Calculated properties

Crystal  Space group  System  Functional  Remark  Result
H-terminated Si(110) surface, one H atop each top Si atom, after F substitution of 9.6 H nm⁻²  -  periodic surface cell, 1.25 nm² in area  r2SCAN+rVV10  -  N_broken (back bonds, per cell) 0.0
gaseous YHCl2  -  name: dichlorohydridoyttrium  ωB97X-D3(BJ)  -  vibrational wavenumber in the harmonic approximation (mode 1 out of 6, lowest first) 79 cm-1; vibrational wavenumber in the harmonic approximation (mode 2 out of 6, lowest first) 92 cm-1; vibrational wavenumber in the harmonic approximation (mode 3 out of 6, lowest first) 354 cm-1; vibrational wavenumber in the harmonic approximation (mode 4 out of 6, lowest first) 355 cm-1; vibrational wavenumber in the harmonic approximation (mode 5 out of 6, lowest first) 482 cm-1; vibrational wavenumber in the harmonic approximation (mode 6 out of 6, lowest first) 1517 cm-1
amorphous Al2O3 with 7.2 OH per nm²  -  MoCl5 adsorbed on a full inhibitor layer of trichloro(propyl)silane (bound by Si(nPr)Cl3 + H* → SiC3H7Cl2* + HCl; 2.7 per nm²), 1.11 nm² cell  rev-vdW-DF2//r2SCAN+rVV10  not checked against measurements; one patch of a glass that a learned potential made; the slab has a lower form  molecular adsorption energy, E(surface + molecule) − E(surface) − E(molecule) -0.71 eV
low-density non-crystalline InGaZnO₄ (mass density 5.53 g/cm³)  -  In atom (bonded to 6 O; 2.72 Å from the defect) at interstitial H (charge +1; as a hydroxyl; nearest metals In at 2.7 Å, In at 2.7 Å, Ga at 2.9 Å, In at 3.6 Å and Ga at 4.0 Å)  r²SCAN  not checked against measurements; a learned potential made the glass; without the cell's charged background, about 0.2 eV higher per unit of positive charge; with the core hole its sign may differ  initial-state chemical shift of the In 1s binding energy from its mean in the defect-free film 0.51 eV; In 1s binding energy shift without final-state effects, relative to the same atom in the absence of the defect 0.04 eV
monoclinic HfO₂  -  B_Hf, total magnetic moment 2 μB for q = +1 and 1 μB for q = 0  DD-r2SCAN + one-dimensional multiphonon theory with HSE06 coupling  it has rearranged away from the named sites; the same atoms are lower as another defect; the host also self-traps holes; from an extrapolated curve; near or past the s-wave limit, so it only shows fast capture; such values missed their lab check badly, and real capture can be far faster  hole capture cross section by direct multiphonon emission at 300 K for the defect in charge state 0 1.4e-14 cm²
amorphous Si₃N₄ with 4.3 NH₂ and 4.3 NH per 100 Å² of surface  -  reaction aniline → NHPh* + H* (by N-H scission, opening one of the surface's Si-N bonds), 1.16 nm² of surface per supercell  ωB97M-V//r2SCAN+rVV10  r2SCAN+rVV10 missed its lab check on barriers; its edge-sharing tetrahedra may be unusually reactive; one patch of a glass that a learned potential made; the slab has a lower form  transition-state energy relative to the separated reactants 0.80 eV
surface reaction CoHCl(ads) + H(ads) → CoCl(ads) + H₂(ads) on Al/Co-terminated CoAl(110)  -  -  rev-vdW-DF2  this method puts whole depositions too far uphill; the program warned about an electronic state  reaction energy relative to isolated adsorbed species, without coadsorbate interactions 1.11 eV
SiCl₂I* → SiCl₂* + I* on the Si-terminated NiSi₂(111) surface  -  -  r2SCAN+rVV10//rev-vdW-DF2  the same calculation in rev-vdW-DF2 missed its lab check  forward activation barrier from the adsorbed reactant 0.83 eV
ZnTe  F-43m  slip by 1/6[11-2] on (111), in the glide set, with 2×10²⁰ free electrons per cm³  PBEsol on r2SCAN geometries  not checked against measurements  γ_usf with in-plane atomic positions held fixed and relaxation along the plane normal 660 mJ/m²; generalized stacking fault energy (GSFE) at the end of the slip path, relaxed only normal to the fault plane 22.9 mJ/m²
amorphous In-Ga-Zn-O (In:Ga:Zn = 1:3:6)  -  Zn atom (bonded to 4 O; 3.30 Å from the defect) at an O vacancy holding two H (charge 0; as two H on metals; the missing O was bonded to 1 Ga and 3 Zn; nearest metals Zn at 2.0 Å, Zn at 2.1 Å, Ga at 2.6 Å, Zn at 2.8 Å and Zn at 3.3 Å)  LAK on r2SCAN geometries  such values missed their lab check; a learned potential made the glass  zinc-67 quadrupolar coupling C_Q 27.7 MHz
T-phase (P42/nmc) HfO₂ (101) film with 6 layers of metal ions and vacuum on both sides  -  indexed on a 3.6 × 3.6 × 5.2 Å cell, bare, doped with 1 Y for Hf and 1 interstitial H per 45 Å² cell, dopants in the middle layers  r2SCAN+rVV10  not checked against measurements; the doped film is only metastable  solution energy (taking up bixbyite Y2O3 and H2O and giving off monoclinic HfO2) 0.321 eV per Y; size of the change in the vacuum-level discontinuity caused by doping 0.16 eV
polar orthorhombic (Pca21) Hf0.5Zr0.5O2 with Al on 6.25% of the cation sites and compensating vacancies on 1.56% of the O sites  -  (001) film at +2% biaxial strain, one quasi-random Hf15Zr15Al2O63 cell, single domain, axis 1 the long one and 3 along the polarization as counted from fluorite  LDA  not checked against measurements  elastic constant C44 69 GPa; elastic constant C55 49 GPa; elastic constant C66 87 GPa
Al(N(CH3)2)2Cl adsorbed on Al-terminated θ-CuAl2(001)  -  -  rev-vdW-DF2  -  zero-point energy change on adsorption (ΔZPE) 0.06 eV; adsorbate-induced work function change, one adsorbate per 1.46 nm² -0.21 eV; largest harmonic frequency of the adsorbed species 3027 cm-1
sublimation 1/2 Al2(NEt2)2(tBu)2Cl2(s) → AlC8ClH19N(g)  -  molecular crystal, P1̄, Z = 1 per primitive cell, hypothetical packing taken from the Ga analogue  r2SCAN+rVV10//rev-vdW-DF2  the same calculation in rev-vdW-DF2 missed its lab check on differences between like compounds  ΔE_sub (static, no vibrations) 201.3 kJ/mol; heat of sublimation at 298 K 195.4 kJ/mol
gaseous bis(diethylamino)silane (SiH2(NEt2)2)  -  C atom (bonded to 3 H and C; one of 4 alike), molecule in isolation  r2SCAN+rVV10  -  length of the C–H bond 1.09 Å; bond distance R(C–C) 1.52 Å
a vacancy of Ru in amorphous Ru70Ta30  -  mean over sites  RPBE on r2SCAN geometries  not checked against measurements; a learned potential made the glass; sites were chosen for an easy hop of the host's atom  Em (adjacent Ru atom into the vacancy) 0.39 eV